Relaxed structures from a DFT study of the reaction Si-H* + AlEt3 → Si-Et* + AlHEt2 (ligand's swap with surface hydrogen) on Si(100)-(2×1), with one H on each dimer atom

They can include metastable forms, forms that only their symmetry keeps from distorting, and reference structures, such as a clean host or a free molecule. Many lattices were held, and may come from another functional. Learned potentials proposed many of the starting structures, and made any amorphous part.

A slab (1 Al, 6 C, 39 H and 56 Si atoms), relaxed in r2SCAN+rVV10 with the first 32 atoms held:
102
Lattice="10.8715 0 0 0 10.8715 0 0 0 27.5" pbc="T T F"
H 0.806 0.806 6.005
H 6.239 0.804 6
H 1.912 1.912 6.005
H 7.35 1.914 6
H 3.524 3.524 6.005
H 8.957 3.522 6
H 4.63 4.63 6.005
H 10.068 4.632 6
H 0.804 6.239 6
H 6.242 6.242 6.005
H 7.348 7.348 6.005
H 1.914 7.35 6
H 3.522 8.957 6
H 8.959 8.959 6.005
H 4.632 10.068 6
H 10.066 10.066 6.005
Si 0 0 6.928
Si 5.436 0 6.928
Si 2.718 2.718 6.928
Si 8.154 2.718 6.928
Si 0 5.436 6.928
Si 5.436 5.436 6.928
Si 2.718 8.154 6.928
Si 8.154 8.154 6.928
Si 4.077 1.359 8.287
Si 9.513 1.359 8.287
Si 1.359 4.077 8.287
Si 6.795 4.077 8.287
Si 4.077 6.795 8.287
Si 9.513 6.795 8.287
Si 1.359 9.513 8.287
Si 6.795 9.513 8.287
Si 8.129 0.023 9.642
Si 5.459 2.694 9.642
Si 10.847 2.742 9.641
Si 8.176 5.414 9.64
Si 2.695 5.458 9.642
Si 0.023 8.13 9.643
Si 5.413 8.178 9.641
Si 2.741 10.849 9.64
Si 1.359 1.36 10.911
Si 4.079 4.076 10.915
Si 6.795 6.796 10.913
Si 9.51 9.512 10.915
Si 6.794 1.358 11.083
Si 9.51 4.077 11.079
Si 1.36 6.794 11.081
Si 4.078 9.515 11.079
Si 0.001 0 12.224
Si 2.72 2.716 12.227
Si 5.439 5.436 12.228
Si 8.152 8.151 12.232
Si 5.431 0.004 12.485
Si 8.148 2.723 12.482
Si 10.87 5.433 12.478
Si 2.724 8.154 12.478
Si 9.598 1.297 13.715
Si 3.998 1.44 13.728
Si 1.435 4 13.713
Si 6.717 4.157 13.726
Si 4.157 6.719 13.717
Si 9.434 6.863 13.721
Si 6.853 9.426 13.724
Si 1.29 9.592 13.71
Si 2.21 0.504 14.94
Si 0.516 2.212 14.939
Si 4.92 3.238 14.937
Si 3.218 4.936 14.931
Si 10.385 8.646 14.928
Si 8.684 10.342 14.874
Si 7.651 5.937 14.952
Si 5.944 7.633 14.951
H 2.57 0.113 16.332
H 0.143 2.598 16.329
H 5.287 2.883 16.333
H 2.838 5.315 16.324
H 8.031 5.562 16.345
H 5.561 7.997 16.345
H 10.742 8.299 16.334
H 8.361 10.684 16.309
H 5.276 0.369 16.474
H 8.322 2.678 16.553
C 5.583 0.146 17.507
C 8.033 2.534 17.608
H 5.461 9.933 17.619
H 7.171 3.203 17.742
H 8.376 8.516 17.73
Al 7.458 0.659 17.863
H 9.518 4.001 18.318
H 3.597 0.59 18.367
H 4.701 1.961 18.371
H 10.051 2.325 18.434
C 4.649 0.873 18.49
C 9.179 2.979 18.525
C 8.238 8.829 18.773
H 9.623 10.502 18.771
H 7.197 8.605 19.027
C 8.557 10.316 18.965
H 8.868 8.174 19.385
H 4.911 0.657 19.533
H 8.878 2.948 19.577
H 8.419 10.587 20.024

A slab (1 Al, 6 C, 39 H and 56 Si atoms), relaxed in r2SCAN+rVV10 with the first 32 atoms held:
102
Lattice="10.8715 0 0 0 10.8715 0 0 0 27.5" pbc="T T F"
H 0.806 0.806 6.005
H 6.239 0.804 6
H 1.912 1.912 6.005
H 7.35 1.914 6
H 3.524 3.524 6.005
H 8.957 3.522 6
H 4.63 4.63 6.005
H 10.068 4.632 6
H 0.804 6.239 6
H 6.242 6.242 6.005
H 7.348 7.348 6.005
H 1.914 7.35 6
H 3.522 8.957 6
H 8.959 8.959 6.005
H 4.632 10.068 6
H 10.066 10.066 6.005
Si 0 0 6.928
Si 5.436 0 6.928
Si 2.718 2.718 6.928
Si 8.154 2.718 6.928
Si 0 5.436 6.928
Si 5.436 5.436 6.928
Si 2.718 8.154 6.928
Si 8.154 8.154 6.928
Si 4.077 1.359 8.287
Si 9.513 1.359 8.287
Si 1.359 4.077 8.287
Si 6.795 4.077 8.287
Si 4.077 6.795 8.287
Si 9.513 6.795 8.287
Si 1.359 9.513 8.287
Si 6.795 9.513 8.287
Si 8.128 0.025 9.644
Si 5.462 2.69 9.645
Si 10.846 2.739 9.635
Si 8.175 5.413 9.645
Si 2.696 5.456 9.639
Si 0.017 8.134 9.643
Si 5.417 8.179 9.637
Si 2.746 10.849 9.643
Si 1.353 1.358 10.907
Si 4.078 4.073 10.914
Si 6.799 6.807 10.917
Si 9.505 9.516 10.92
Si 6.796 1.358 11.095
Si 9.5 4.055 11.076
Si 1.357 6.792 11.07
Si 4.102 9.525 11.078
Si 10.865 0.008 12.227
Si 2.71 2.714 12.224
Si 5.44 5.439 12.219
Si 8.143 8.17 12.249
Si 10.859 5.417 12.45
Si 2.734 8.163 12.442
Si 8.157 2.698 12.508
Si 5.46 10.868 12.515
Si 3.986 1.423 13.721
Si 1.412 3.997 13.702
Si 6.729 4.167 13.722
Si 4.151 6.736 13.686
Si 9.439 6.846 13.684
Si 1.304 9.583 13.672
Si 9.585 1.252 13.76
Si 6.9 9.454 13.795
Si 4.869 3.282 14.847
Si 2.194 0.492 14.931
Si 0.508 2.207 14.941
Si 3.177 4.978 14.898
Si 7.649 5.963 14.936
Si 5.926 7.641 14.936
Si 10.424 8.601 14.868
Si 8.74 10.31 15.021
H 6.726 1.331 15.333
H 10.85 8.204 16.246
H 2.546 0.085 16.321
H 0.158 2.591 16.343
H 5.113 3.048 16.339
H 2.832 5.333 16.306
H 8.042 5.617 16.33
H 5.499 7.958 16.33
Al 6.404 1.752 16.862
C 8.718 10.513 16.914
H 8.458 3.233 16.987
H 8.244 0.573 17.247
H 9.775 10.659 17.178
H 8.592 8.375 17.319
H 5.112 10.483 17.344
H 7.068 9.236 17.534
H 4.143 0.994 17.743
C 7.654 3.032 17.711
C 8.149 9.313 17.668
H 7.128 3.992 17.805
C 5.157 0.586 17.852
H 8.349 9.389 18.741
H 8.834 1.732 19.031
C 8.267 2.668 19.07
C 5.461 0.393 19.343
H 8.958 3.44 19.425
H 6.475 0.016 19.512
H 7.501 2.541 19.839
H 4.772 10.557 19.819
H 5.383 1.336 19.892

A slab (1 Al, 6 C, 39 H and 56 Si atoms), relaxed in r2SCAN+rVV10 with the first 32 atoms held:
102
Lattice="10.8715 0 0 0 10.8715 0 0 0 27.5" pbc="T T F"
H 0.806 0.806 6.005
H 6.239 0.804 6
H 1.912 1.912 6.005
H 7.35 1.914 6
H 3.524 3.524 6.005
H 8.957 3.522 6
H 4.63 4.63 6.005
H 10.068 4.632 6
H 0.804 6.239 6
H 6.242 6.242 6.005
H 7.348 7.348 6.005
H 1.914 7.35 6
H 3.522 8.957 6
H 8.959 8.959 6.005
H 4.632 10.068 6
H 10.066 10.066 6.005
Si 0 0 6.928
Si 5.436 0 6.928
Si 2.718 2.718 6.928
Si 8.154 2.718 6.928
Si 0 5.436 6.928
Si 5.436 5.436 6.928
Si 2.718 8.154 6.928
Si 8.154 8.154 6.928
Si 4.077 1.359 8.287
Si 9.513 1.359 8.287
Si 1.359 4.077 8.287
Si 6.795 4.077 8.287
Si 4.077 6.795 8.287
Si 9.513 6.795 8.287
Si 1.359 9.513 8.287
Si 6.795 9.513 8.287
Si 8.129 0.025 9.642
Si 5.46 2.694 9.641
Si 10.847 2.74 9.641
Si 8.177 5.412 9.642
Si 2.695 5.459 9.642
Si 0.022 8.131 9.641
Si 5.412 8.178 9.64
Si 2.742 10.849 9.642
Si 1.358 1.36 10.913
Si 4.078 4.075 10.912
Si 6.792 6.794 10.911
Si 9.511 9.515 10.914
Si 6.795 1.36 11.084
Si 9.508 4.071 11.081
Si 1.358 6.795 11.078
Si 4.081 9.515 11.081
Si 0 0 12.229
Si 2.719 2.716 12.225
Si 5.439 5.431 12.227
Si 8.149 8.156 12.224
Si 5.436 0.005 12.488
Si 8.149 2.717 12.492
Si 10.869 5.431 12.472
Si 2.721 8.155 12.474
Si 9.596 1.288 13.729
Si 3.997 1.439 13.725
Si 1.433 4 13.71
Si 6.714 4.154 13.733
Si 4.153 6.717 13.707
Si 9.429 6.863 13.703
Si 6.863 9.43 13.727
Si 1.291 9.592 13.713
Si 2.21 0.508 14.941
Si 0.515 2.216 14.942
Si 4.912 3.237 14.939
Si 3.214 4.939 14.928
Si 7.644 5.95 14.939
Si 5.934 7.638 14.938
Si 10.391 8.626 14.922
Si 8.693 10.33 14.906
H 2.58 0.133 16.334
H 0.147 2.61 16.332
H 5.262 2.876 16.339
H 2.834 5.321 16.319
H 8.029 5.602 16.336
H 5.538 8.003 16.327
H 10.77 8.228 16.305
H 8.309 10.718 16.318
H 8.133 2.434 16.47
H 5.699 10.751 16.471
C 8.111 2.698 17.537
C 5.438 10.787 17.538
H 8.512 3.715 17.618
H 4.436 10.352 17.633
H 0.541 10.191 17.698
H 5.355 0.974 17.802
H 7.056 2.746 17.822
H 9.953 1.738 18.147
H 6.46 8.99 18.19
H 9.609 8.432 18.278
C 8.882 1.691 18.391
C 6.474 10.068 18.406
Al 8.351 10.665 18.36
C 0.315 9.863 18.72
C 9.744 9.361 18.849
H 1.06 9.101 18.98
H 8.834 2.004 19.447
H 0.496 10.727 19.366
H 6.163 10.136 19.462
H 9.553 9.061 19.891

A slab (1 Al, 6 C, 39 H and 56 Si atoms), relaxed in r2SCAN+rVV10 with the first 32 atoms held:
102
Lattice="10.8715 0 0 0 10.8715 0 0 0 27.5" pbc="T T F"
H 0.806 0.806 6.005
H 6.239 0.804 6
H 1.912 1.912 6.005
H 7.35 1.914 6
H 3.524 3.524 6.005
H 8.957 3.522 6
H 4.63 4.63 6.005
H 10.068 4.632 6
H 0.804 6.239 6
H 6.242 6.242 6.005
H 7.348 7.348 6.005
H 1.914 7.35 6
H 3.522 8.957 6
H 8.959 8.959 6.005
H 4.632 10.068 6
H 10.066 10.066 6.005
Si 0 0 6.928
Si 5.436 0 6.928
Si 2.718 2.718 6.928
Si 8.154 2.718 6.928
Si 0 5.436 6.928
Si 5.436 5.436 6.928
Si 2.718 8.154 6.928
Si 8.154 8.154 6.928
Si 4.077 1.359 8.287
Si 9.513 1.359 8.287
Si 1.359 4.077 8.287
Si 6.795 4.077 8.287
Si 4.077 6.795 8.287
Si 9.513 6.795 8.287
Si 1.359 9.513 8.287
Si 6.795 9.513 8.287
Si 8.129 0.022 9.642
Si 5.459 2.694 9.641
Si 10.849 2.743 9.642
Si 8.177 5.413 9.64
Si 2.694 5.458 9.642
Si 0.023 8.13 9.642
Si 5.413 8.178 9.642
Si 2.742 10.848 9.64
Si 1.363 1.361 10.912
Si 4.076 4.074 10.913
Si 6.795 6.794 10.913
Si 9.51 9.511 10.915
Si 6.793 1.357 11.081
Si 9.512 4.08 11.081
Si 1.357 6.795 11.082
Si 4.075 9.513 11.082
Si 0.002 0 12.22
Si 2.722 2.715 12.231
Si 5.434 5.435 12.222
Si 8.154 8.148 12.232
Si 5.429 0.003 12.485
Si 8.147 2.724 12.475
Si 10.87 5.438 12.486
Si 2.717 8.154 12.482
Si 9.598 1.299 13.703
Si 3.998 1.436 13.735
Si 1.438 4 13.718
Si 6.712 4.155 13.715
Si 4.154 6.716 13.715
Si 9.432 6.869 13.734
Si 6.854 9.423 13.719
Si 1.281 9.594 13.716
Si 2.204 0.505 14.947
Si 0.51 2.213 14.939
Si 4.929 3.231 14.945
Si 3.225 4.931 14.937
Si 7.641 5.932 14.949
Si 5.937 7.633 14.949
Si 10.374 8.661 14.944
Si 8.671 10.36 14.877
H 2.56 0.114 16.341
H 0.126 2.602 16.325
H 5.317 2.874 16.34
H 2.845 5.314 16.329
H 8.016 5.533 16.336
H 5.539 8.011 16.333
H 10.749 8.317 16.345
H 8.246 10.83 16.251
H 5.603 0.059 16.497
H 8.175 8.022 17.106
C 5.428 0.114 17.581
H 10.722 0.136 17.743
H 4.558 0.766 17.725
H 5.132 9.98 17.9
H 6.918 1.63 18.013
H 9.489 2.361 18.135
C 8.12 8.373 18.149
Al 8.283 10.345 18.19
C 6.67 0.607 18.328
H 7.114 8.077 18.476
C 10.035 0.29 18.592
H 10.194 7.888 18.658
C 9.96 1.782 18.937
H 9.081 6.543 18.909
C 9.178 7.633 18.978
H 0.073 2.229 19.119
H 6.433 0.699 19.401
H 10.508 10.611 19.418
H 9.357 1.953 19.835
H 9.111 7.894 20.039

A slab (1 Al, 6 C, 39 H and 56 Si atoms), relaxed in r2SCAN+rVV10 with the first 32 atoms held:
102
Lattice="10.8715 0 0 0 10.8715 0 0 0 27.5" pbc="T T F"
H 0.806 0.806 6.005
H 6.239 0.804 6
H 1.912 1.912 6.005
H 7.35 1.914 6
H 3.524 3.524 6.005
H 8.957 3.522 6
H 4.63 4.63 6.005
H 10.068 4.632 6
H 0.804 6.239 6
H 6.242 6.242 6.005
H 7.348 7.348 6.005
H 1.914 7.35 6
H 3.522 8.957 6
H 8.959 8.959 6.005
H 4.632 10.068 6
H 10.066 10.066 6.005
Si 0 0 6.928
Si 5.436 0 6.928
Si 2.718 2.718 6.928
Si 8.154 2.718 6.928
Si 0 5.436 6.928
Si 5.436 5.436 6.928
Si 2.718 8.154 6.928
Si 8.154 8.154 6.928
Si 4.077 1.359 8.287
Si 9.513 1.359 8.287
Si 1.359 4.077 8.287
Si 6.795 4.077 8.287
Si 4.077 6.795 8.287
Si 9.513 6.795 8.287
Si 1.359 9.513 8.287
Si 6.795 9.513 8.287
Si 8.13 0.022 9.642
Si 5.458 2.693 9.641
Si 10.849 2.742 9.642
Si 8.177 5.414 9.641
Si 2.694 5.459 9.642
Si 0.022 8.13 9.642
Si 5.413 8.179 9.642
Si 2.743 10.848 9.64
Si 1.364 1.361 10.911
Si 4.076 4.074 10.912
Si 6.795 6.796 10.913
Si 9.511 9.511 10.916
Si 6.792 1.356 11.082
Si 9.512 4.079 11.079
Si 1.358 6.796 11.083
Si 4.077 9.513 11.082
Si 0.007 0 12.221
Si 2.721 2.716 12.231
Si 5.435 5.435 12.22
Si 8.153 8.152 12.235
Si 5.43 0.003 12.488
Si 8.148 2.723 12.474
Si -0.001 5.436 12.483
Si 2.719 8.155 12.482
Si 9.599 1.298 13.7
Si 3.998 1.438 13.734
Si 1.436 4 13.719
Si 6.713 4.155 13.712
Si 4.154 6.714 13.712
Si 9.433 6.866 13.729
Si 6.854 9.424 13.728
Si 1.288 9.597 13.719
Si 0.505 2.216 14.943
Si 4.93 3.232 14.941
Si 3.224 4.931 14.937
Si 7.644 5.929 14.945
Si 5.937 7.627 14.948
Si 10.38 8.654 14.938
Si 8.681 10.355 14.876
Si 2.206 0.511 14.952
H 2.572 0.127 16.345
H 0.11 2.604 16.327
H 5.317 2.874 16.335
H 2.847 5.316 16.329
H 8.02 5.529 16.332
H 5.534 7.994 16.333
H 10.746 8.306 16.34
H 8.332 10.828 16.268
H 5.414 10.644 16.589
H 8.199 8.042 17.104
H 10.552 0.254 17.646
C 5.646 10.791 17.656
H 5.497 0.994 17.833
Al 7.535 10.329 18.031
C 8.004 8.408 18.126
H 8.51 1.784 18.186
H 4.72 8.914 18.309
H 3.607 10.279 18.324
H 7.098 7.86 18.425
C 4.649 9.989 18.506
C 10.248 0.571 18.653
C 8.743 0.857 18.732
H 10.116 8.445 18.695
H 10.859 1.446 18.904
C 9.174 8 19.029
H 9.322 6.914 19.057
H 10.538 10.638 19.332
H 4.829 10.123 19.578
H 8.467 1.08 19.774
H 9.02 8.33 20.062

A slab (1 Al, 6 C, 39 H and 56 Si atoms), relaxed in r2SCAN+rVV10 with the first 32 atoms held:
102
Lattice="10.8715 0 0 0 10.8715 0 0 0 27.5" pbc="T T F"
H 0.806 0.806 6.006
H 6.239 0.804 6
H 1.912 1.912 6.006
H 7.35 1.914 6
H 3.524 3.524 6.006
H 8.957 3.522 6
H 4.63 4.63 6.006
H 10.068 4.632 6
H 0.804 6.239 6
H 6.242 6.242 6.006
H 7.348 7.348 6.006
H 1.914 7.35 6
H 3.522 8.957 6
H 8.959 8.959 6.006
H 4.632 10.068 6
H 10.066 10.066 6.006
Si 0 0 6.928
Si 5.436 0 6.928
Si 2.718 2.718 6.928
Si 8.154 2.718 6.928
Si 0 5.436 6.928
Si 5.436 5.436 6.928
Si 2.718 8.154 6.928
Si 8.154 8.154 6.928
Si 4.077 1.359 8.287
Si 9.513 1.359 8.287
Si 1.359 4.077 8.287
Si 6.795 4.077 8.287
Si 4.077 6.795 8.287
Si 9.513 6.795 8.287
Si 1.359 9.513 8.287
Si 6.795 9.513 8.287
Si 8.131 0.024 9.643
Si 5.461 2.694 9.641
Si 10.848 2.74 9.642
Si 8.177 5.411 9.641
Si 2.696 5.46 9.642
Si 0.023 8.132 9.643
Si 5.412 8.178 9.642
Si 2.74 10.848 9.642
Si 1.358 1.358 10.916
Si 4.08 4.078 10.911
Si 6.793 6.792 10.912
Si 9.512 9.514 10.917
Si 6.797 1.359 11.083
Si 9.51 4.073 11.081
Si 1.361 6.798 11.08
Si 4.077 9.514 11.081
Si 10.87 0 12.237
Si 2.724 2.718 12.22
Si 5.439 5.434 12.23
Si 8.153 8.149 12.225
Si 5.434 0.004 12.483
Si 8.149 2.719 12.489
Si 0 5.434 12.472
Si 2.721 8.157 12.483
Si 9.596 1.298 13.733
Si 4.001 1.441 13.721
Si 1.438 4.003 13.702
Si 6.715 4.153 13.73
Si 4.157 6.719 13.718
Si 9.435 6.861 13.713
Si 6.858 9.422 13.717
Si 1.29 9.594 13.727
Si 2.216 0.518 14.942
Si 0.521 2.225 14.938
Si 4.916 3.235 14.94
Si 3.216 4.936 14.929
Si 7.654 5.936 14.946
Si 5.946 7.633 14.949
Si 10.382 8.635 14.934
Si 8.684 10.332 14.885
H 2.594 0.151 16.333
H 0.158 2.635 16.322
H 5.269 2.875 16.34
H 2.832 5.312 16.321
H 8.044 5.563 16.336
H 5.567 8.005 16.342
H 10.727 8.268 16.338
H 8.28 10.651 16.305
H 5.453 10.7 16.476
H 7.63 2.463 16.607
H 0.157 10.808 17.15
C 5.205 10.752 17.546
C 8.03 2.383 17.631
H 9.044 2.8 17.576
H 4.876 0.907 17.736
H 4.334 10.103 17.698
C 0.164 0.104 18.235
Al 8.081 0.479 18.163
H 7.08 4.276 18.254
H 6.62 9.295 18.3
H 0.339 1.174 18.38
C 6.395 10.364 18.427
C 7.171 3.232 18.581
H 1.041 10.445 18.625
H 6.153 2.838 18.672
H 9.62 9.431 18.786
C 9.722 10.522 18.874
H 6.107 10.455 19.486
H 7.592 3.254 19.592
H 9.76 10.708 19.959

A slab (2 C, 28 H and 56 Si atoms), relaxed in r2SCAN+rVV10 with the first 32 atoms held:
86
Lattice="10.8715 0 0 0 10.8715 0 0 0 27.5" pbc="T T F"
H 0.806 0.806 6.005
H 6.239 0.804 6
H 1.912 1.912 6.005
H 7.35 1.914 6
H 3.524 3.524 6.005
H 8.957 3.522 6
H 4.63 4.63 6.005
H 10.068 4.632 6
H 0.804 6.239 6
H 6.242 6.242 6.005
H 7.348 7.348 6.005
H 1.914 7.35 6
H 3.522 8.957 6
H 8.959 8.959 6.005
H 4.632 10.068 6
H 10.066 10.066 6.005
Si 0 0 6.928
Si 5.436 0 6.928
Si 2.718 2.718 6.928
Si 8.154 2.718 6.928
Si 0 5.436 6.928
Si 5.436 5.436 6.928
Si 2.718 8.154 6.928
Si 8.154 8.154 6.928
Si 4.077 1.359 8.287
Si 9.513 1.359 8.287
Si 1.359 4.077 8.287
Si 6.795 4.077 8.287
Si 4.077 6.795 8.287
Si 9.513 6.795 8.287
Si 1.359 9.513 8.287
Si 6.795 9.513 8.287
Si 8.13 0.023 9.643
Si 5.46 2.694 9.643
Si 10.847 2.74 9.641
Si 8.176 5.411 9.641
Si 2.695 5.458 9.641
Si 0.023 8.13 9.641
Si 5.414 8.178 9.641
Si 2.742 10.849 9.641
Si 1.357 1.357 10.913
Si 4.077 4.076 10.915
Si 6.796 6.796 10.912
Si 9.513 9.512 10.914
Si 6.795 1.359 11.084
Si 9.505 4.069 11.079
Si 1.359 6.794 11.078
Si 4.084 9.519 11.079
Si 10.87 -0.001 12.229
Si 2.717 2.715 12.227
Si 5.438 5.436 12.226
Si 8.154 8.153 12.229
Si 5.442 0 12.49
Si 8.152 2.711 12.492
Si 10.866 5.428 12.468
Si 2.725 8.159 12.468
Si 9.582 1.264 13.731
Si 4 1.44 13.727
Si 1.424 3.998 13.709
Si 6.711 4.152 13.726
Si 4.155 6.728 13.708
Si 9.437 6.859 13.708
Si 6.888 9.441 13.731
Si 1.292 9.586 13.708
Si 2.208 0.504 14.935
Si 0.504 2.206 14.934
Si 4.897 3.255 14.936
Si 3.202 4.951 14.917
Si 7.647 5.943 14.936
Si 5.945 7.647 14.933
Si 10.386 8.637 14.914
Si 8.689 10.334 14.973
H 2.581 0.125 16.331
H 0.135 2.586 16.331
H 2.828 5.327 16.313
H 8.024 5.568 16.331
H 5.564 8.016 16.33
H 10.767 8.259 16.309
H 6.263 0.652 16.39
H 7.515 1.894 16.402
H 5.224 2.929 16.353
C 8.263 10.756 16.767
C 7.192 0.963 16.881
H 9.188 0.196 17.268
H 7.942 9.831 17.262
H 6.951 1.195 17.922

A slab (2 C, 28 H and 56 Si atoms), relaxed in r2SCAN+rVV10 with the first 32 atoms held:
86
Lattice="10.8715 0 0 0 10.8715 0 0 0 27.5" pbc="T T F"
H 0.806 0.806 6.005
H 6.239 0.804 6
H 1.912 1.912 6.005
H 7.35 1.914 6
H 3.524 3.524 6.005
H 8.957 3.522 6
H 4.63 4.63 6.005
H 10.068 4.632 6
H 0.804 6.239 6
H 6.242 6.242 6.005
H 7.348 7.348 6.005
H 1.914 7.35 6
H 3.522 8.957 6
H 8.959 8.959 6.005
H 4.632 10.068 6
H 10.066 10.066 6.005
Si 0 0 6.928
Si 5.436 0 6.928
Si 2.718 2.718 6.928
Si 8.154 2.718 6.928
Si 0 5.436 6.928
Si 5.436 5.436 6.928
Si 2.718 8.154 6.928
Si 8.154 8.154 6.928
Si 4.077 1.359 8.287
Si 9.513 1.359 8.287
Si 1.359 4.077 8.287
Si 6.795 4.077 8.287
Si 4.077 6.795 8.287
Si 9.513 6.795 8.287
Si 1.359 9.513 8.287
Si 6.795 9.513 8.287
Si 8.131 0.024 9.642
Si 5.462 2.693 9.64
Si 10.848 2.741 9.642
Si 8.178 5.409 9.64
Si 2.694 5.46 9.641
Si 0.023 8.133 9.641
Si 5.412 8.177 9.641
Si 2.738 10.849 9.643
Si 1.353 1.356 10.918
Si 4.079 4.076 10.908
Si 6.795 6.793 10.908
Si 9.514 9.515 10.915
Si 6.797 1.36 11.082
Si 9.512 4.073 11.082
Si 1.359 6.797 11.079
Si 4.075 9.513 11.08
Si 10.863 0.003 12.242
Si 2.724 2.715 12.219
Si 5.436 5.436 12.223
Si 8.156 8.149 12.219
Si 8.157 2.713 12.489
Si 0 5.437 12.475
Si 2.716 8.156 12.482
Si 5.437 10.87 12.477
Si 4.001 1.434 13.717
Si 1.443 4.003 13.701
Si 6.717 4.155 13.715
Si 4.155 6.718 13.714
Si 9.438 6.871 13.715
Si 6.881 9.437 13.704
Si 1.279 9.588 13.725
Si 9.578 1.274 13.751
Si 2.209 0.51 14.936
Si 0.517 2.223 14.927
Si 4.928 3.227 14.932
Si 3.226 4.929 14.93
Si 7.646 5.946 14.931
Si 5.945 7.651 14.924
Si 10.356 8.664 14.934
Si 8.637 10.357 14.979
H 2.584 0.139 16.334
H 0.184 2.646 16.318
H 5.306 2.85 16.327
H 2.844 5.303 16.325
H 8.019 5.572 16.328
H 5.566 8.025 16.319
H 10.738 8.268 16.325
H 7.269 0.597 16.699
C 8.075 10.725 16.752
H 7.609 9.803 17.123
H 9.587 1.28 17.396
C 9.178 0.315 17.702
H 10.006 10.472 17.732
H 8.799 0.424 18.723

A slab (2 C, 28 H and 56 Si atoms), relaxed in r2SCAN+rVV10 with the first 32 atoms held:
86
Lattice="10.8715 0 0 0 10.8715 0 0 0 27.5" pbc="T T F"
H 0.806 0.806 6.005
H 6.239 0.804 6
H 1.912 1.912 6.005
H 7.35 1.914 6
H 3.524 3.524 6.005
H 8.957 3.522 6
H 4.63 4.63 6.005
H 10.068 4.632 6
H 0.804 6.239 6
H 6.242 6.242 6.005
H 7.348 7.348 6.005
H 1.914 7.35 6
H 3.522 8.957 6
H 8.959 8.959 6.005
H 4.632 10.068 6
H 10.066 10.066 6.005
Si 0 0 6.928
Si 5.436 0 6.928
Si 2.718 2.718 6.928
Si 8.154 2.718 6.928
Si 0 5.436 6.928
Si 5.436 5.436 6.928
Si 2.718 8.154 6.928
Si 8.154 8.154 6.928
Si 4.077 1.359 8.287
Si 9.513 1.359 8.287
Si 1.359 4.077 8.287
Si 6.795 4.077 8.287
Si 4.077 6.795 8.287
Si 9.513 6.795 8.287
Si 1.359 9.513 8.287
Si 6.795 9.513 8.287
Si 8.13 0.022 9.642
Si 5.46 2.691 9.64
Si 10.848 2.742 9.642
Si 8.176 5.417 9.643
Si 2.694 5.459 9.641
Si 0.021 8.129 9.641
Si 5.412 8.178 9.643
Si 2.744 10.848 9.64
Si 1.362 1.359 10.91
Si 4.077 4.073 10.908
Si 6.798 6.803 10.919
Si 9.511 9.51 10.914
Si 6.793 1.356 11.082
Si 9.511 4.079 11.08
Si 1.357 6.795 11.08
Si 4.077 9.514 11.083
Si 2.718 2.718 12.226
Si 5.438 5.431 12.217
Si 8.151 8.165 12.243
Si 0.006 10.865 12.218
Si 8.156 2.714 12.476
Si 10.868 5.439 12.482
Si 2.714 8.154 12.479
Si 5.438 10.867 12.489
Si 9.587 1.265 13.7
Si 3.999 1.435 13.721
Si 1.431 3.999 13.717
Si 6.719 4.15 13.711
Si 4.15 6.71 13.701
Si 9.437 6.878 13.727
Si 1.277 9.586 13.722
Si 6.877 9.447 13.75
Si 2.206 0.507 14.935
Si 0.498 2.205 14.924
Si 4.925 3.232 14.932
Si 3.221 4.93 14.929
Si 7.645 5.937 14.93
Si 5.934 7.63 14.925
Si 10.349 8.679 14.943
Si 8.65 10.399 14.993
H 2.581 0.134 16.332
H 0.117 2.58 16.319
H 5.302 2.871 16.331
H 2.852 5.313 16.324
H 8.012 5.557 16.327
H 5.524 7.951 16.323
H 10.739 8.299 16.335
H 6.066 0.407 16.42
C 8.209 0.143 16.747
H 8.484 1.205 16.78
C 6.747 10.837 17.156
H 6.484 9.782 17.25
H 8.869 10.511 17.463
H 6.547 0.447 18.117

A slab (2 C, 28 H and 56 Si atoms), relaxed in r2SCAN+rVV10 with the first 32 atoms held:
86
Lattice="10.8715 0 0 0 10.8715 0 0 0 27.5" pbc="T T F"
H 0.806 0.806 6.006
H 6.239 0.804 6
H 1.912 1.912 6.006
H 7.35 1.914 6
H 3.524 3.524 6.006
H 8.957 3.522 6
H 4.63 4.63 6.006
H 10.068 4.632 6
H 0.804 6.239 6
H 6.242 6.242 6.006
H 7.348 7.348 6.006
H 1.914 7.35 6
H 3.522 8.957 6
H 8.959 8.959 6.006
H 4.632 10.068 6
H 10.066 10.066 6.006
Si 0 0 6.928
Si 5.436 0 6.928
Si 2.718 2.718 6.928
Si 8.154 2.718 6.928
Si 0 5.436 6.928
Si 5.436 5.436 6.928
Si 2.718 8.154 6.928
Si 8.154 8.154 6.928
Si 4.077 1.359 8.287
Si 9.513 1.359 8.287
Si 1.359 4.077 8.287
Si 6.795 4.077 8.287
Si 4.077 6.795 8.287
Si 9.513 6.795 8.287
Si 1.359 9.513 8.287
Si 6.795 9.513 8.287
Si 8.13 0.024 9.644
Si 5.46 2.694 9.643
Si 10.848 2.74 9.642
Si 8.177 5.412 9.642
Si 2.696 5.458 9.642
Si 0.023 8.131 9.642
Si 5.415 8.178 9.641
Si 2.742 10.849 9.642
Si 1.358 1.357 10.914
Si 4.077 4.076 10.915
Si 6.797 6.796 10.914
Si 9.512 9.512 10.915
Si 6.796 1.36 11.085
Si 9.506 4.069 11.079
Si 1.36 6.794 11.079
Si 4.085 9.519 11.079
Si 2.717 2.716 12.228
Si 5.438 5.436 12.228
Si 8.154 8.154 12.231
Si 0 10.87 12.229
Si 5.443 0.001 12.491
Si 8.153 2.712 12.493
Si 10.866 5.428 12.469
Si 2.726 8.159 12.469
Si 9.584 1.264 13.731
Si 4.001 1.44 13.728
Si 1.425 3.998 13.71
Si 6.712 4.154 13.729
Si 4.155 6.728 13.71
Si 9.438 6.86 13.711
Si 6.888 9.442 13.734
Si 1.293 9.586 13.709
Si 2.209 0.505 14.937
Si 0.505 2.207 14.935
Si 4.898 3.256 14.938
Si 3.202 4.951 14.918
Si 7.648 5.944 14.938
Si 5.945 7.648 14.936
Si 10.387 8.638 14.916
Si 8.691 10.335 14.974
H 2.583 0.125 16.332
H 0.135 2.587 16.332
H 2.828 5.327 16.314
H 8.026 5.568 16.334
H 5.562 8.017 16.333
H 10.769 8.259 16.311
H 6.271 0.667 16.384
H 7.527 1.904 16.388
H 5.223 2.93 16.355
C 8.268 10.766 16.768
C 7.201 0.978 16.873
H 9.194 0.206 17.267
H 7.942 9.846 17.268
H 6.96 1.22 17.913
